Simulation summary

| Formula | Case | Method | Remark | Potential energy (relative to the slab at rest and the projectile far away) [eV] |
|---|---|---|---|---|
| clean (111)-oriented platinum surface | one impact of a neutral 14.3 eV Xe atom, incidence angle 45° from the surface normal, impact parameters 0.44 and 1.89 Å to two top-layer Pt atoms, slab at 0 K, at peak force on the projectile | PBEsol on r2SCAN geometries | not checked against measurements; one trajectory, not a mean | 6.24 |
| bare silicon (100) with p(2×2) dimer buckling | one impact of a neutral 35 eV Ar atom, at normal incidence, aiming point 0.1 Å from the highest Si atom, line of incidence 0.10 Å from surface Si and 1.82 Å from Si at a depth of 1.4 Å, substrate at 0 K, when the force on the projectile peaks | DFT-r2SCAN | not checked against measurements; one trajectory, not a mean | 13.77 |
| one-layer-thick 2D MoS2 | one impact of a neutral 15 eV Ar atom, incident along the normal, aimed at a point 0.1 Å from the middle of the widest gap between the top atoms, on a line that passes 1.73 Å from S at the top and 1.87 Å from S at the top, slab at 0 K, at the moment of the greatest force on the projectile | RPBE on r2SCAN geometries | not checked against measurements; one trajectory, not a mean | 8.90 |
| clean monoclinic HfO2(-111) surface | one impact of a neutral 35 eV Ar atom, incident along the normal, aimed at a point 0.1 Å from the highest atom, which is O, on a line that passes 0.10 Å from O at the top and 1.82 Å from Hf 0.9 Å below the top, slab at 0 K, at the moment of the greatest force on the projectile | RPBE on r2SCAN geometries | not checked against measurements; one trajectory, not a mean | 15.28 |
| clean (100)-oriented tungsten surface | one impact of a neutral 8 eV He atom, incident along the normal, on a line that passes 1.19 Å from W at the top and 1.11 Å from W 1.5 Å below the top, slab at 0 K, at the moment of the greatest force on the projectile | r2SCAN+rVV10 on r2SCAN geometries | not checked against measurements; one trajectory, not a mean | 3.96 |
| rearranged form of amorphous Si3N4 with F and NH | one impact of a neutral 25 eV Ar atom, incident along the normal, aimed at a point 0.1 Å from the middle of the widest gap between the top atoms, on a line that passes 0.24 Å from H 1.7 Å below the top and 0.37 Å from N 2.5 Å below the top, slab at 0 K, at the moment of the greatest force on the projectile | r2SCAN+rVV10 on r2SCAN geometries | not checked against measurements; one trajectory, not a mean; a learned potential made the glass | 8.04 |
| graphite(0001) | one impact of a neutral 14 eV Ar atom, incident at 45° from the normal, on a line that passes 1.42 Å from C at the top and 0.43 Å from C at the top, slab at 0 K, at the moment of the greatest force on the projectile | PBEsol on r2SCAN geometries | not checked against measurements; one trajectory, not a mean | 3.92 |
| amorphous SiO2 with 1.4 free OH per nm² | one impact of a neutral 5 eV H atom, incident along the normal, on a line that passes 0.34 Å from O 0.6 Å below the top and 1.46 Å from Si 1.2 Å below the top, slab at 0 K, at the moment of the greatest force on the projectile | DFT-r2SCAN | not checked against measurements; one trajectory, not a mean; a learned potential made the glass | 3.77 |